- lithium copper fluoride LiCu2F5 (Cmcm), (0 0 1)-oriented surface, 4.9-Å-thick slab: revPBE (remark: doubtful: it includes the strain energy of another functional's geometry) E_surf 0.58 J/m^2
- Pt2Si3 (P63/mmc), (0001) surface, 18.2 Å film: LDA (remark: doubtful: it includes the strain energy of another functional's geometry) E_surf 1.38 J/m^2
- Na2Li4InSb (R-3m), (10-10) surface, 4.2 Å film: PBE (remark: doubtful: it includes the strain energy of another functional's geometry) E_surf 0.58 J/m^2
- trigonal barium silicide (11-20) (P-3m1), 8.2-Å-thick slab: PBE E_surf 0.47 J/m^2
- titanium monosilicide (TiSi) (Cmmm), (1 0 0)-oriented surface, 7.3-Å-thick slab: PBE E_surf 1.55 J/m^2
- Na-In compound Na3In (I4/mmm), (1 0 0)-oriented surface, 7.3-Å-thick slab: PBEsol E_surf 0.32 J/m^2
- cinnabar-type mercuric selenide (10-10), 9.8-Å-thick slab: PBEsol E_surf 0.35 J/m^2
- rock salt caesium bromide (0 0 1), 14.4-Å-thick slab: r2SCAN (remark: doubtful: it includes the strain energy of another functional's geometry) E_surf 0.09 J/m^2
- La2CCl (11-20) (R-3m), 5.7-Å-thick slab: PBE (remark: doubtful: it includes the strain energy of another functional's geometry) E_surf 1.05 J/m^2
- beta-trisilicon tetranitride (0001), 4.4-Å-thick slab: PET-MAD-S 1.6 (machine-learned potential) E_surf 3.12 J/m^2 [lab value: Si3N4 (phase not stated): mean surface energy 1.8 J/m² (clean powder)]
- beta-GaAlO3 (1 0 0), 11.8-Å-thick slab: MACE-MPA-0 (machine-learned potential) E_surf 0.63 J/m^2
- Ti2OS2 (11-20) (P-6m2), 5.0-Å-thick slab: PBEsol E_surf 0.98 J/m^2
- AlV (P-6m2), (11-20) surface, 5.5 Å film: PET-OMAD-S (machine-learned potential) E_surf 2.00 J/m^2
- ordered PbSe0.5Te0.5 (1 1 0) (P4mm), 6.3-Å-thick slab: r2SCAN E_surf 0.15 J/m^2
- full-Heusler LiPd2Ge (1 1 0), 6.4-Å-thick slab: PET-OMAD-S (machine-learned potential) E_surf 0.91 J/m^2
- magnesium metatitanate (MgTiO3) (C2/m), (1 0 0)-oriented surface, 6.3-Å-thick slab: PBE E_surf 0.23 J/m^2
- HfZr2CN2 (P-3m1), (10-10) surface, 11.2 Å film: PET-OMat-S (machine-learned potential) E_surf 2.53 J/m^2
- ordered AlAs0.5Sb0.5 (11-20) (P3m1), 4.2-Å-thick slab: PBEsol E_surf 0.54 J/m^2
- AlNbN2 (R-3m), (11-20) surface, 4.3 Å film: PBEsol E_surf 2.96 J/m^2
- Mn-Fe-Ni compound MnFe2Ni3 (Pmmm), (1 1 0)-oriented surface, 6.1-Å-thick slab: PBEsol E_surf 2.41 J/m^2
- Heusler FeCo2In (1 1 0), 8.3-Å-thick slab: PET-OMat-S (machine-learned potential) E_surf 1.54 J/m^2
- ordered Cd0.25Zn0.75O (11-20) (P3m1), 8.4-Å-thick slab: PBE E_surf 0.69 J/m^2
- vaesite (nickel disulphide), (0 0 1)-oriented surface, 5.5-Å-thick slab: PBE E_surf 0.25 J/m^2
- Nb2CN (10-10) (R-3m), 5.4-Å-thick slab: PBEsol E_surf 2.94 J/m^2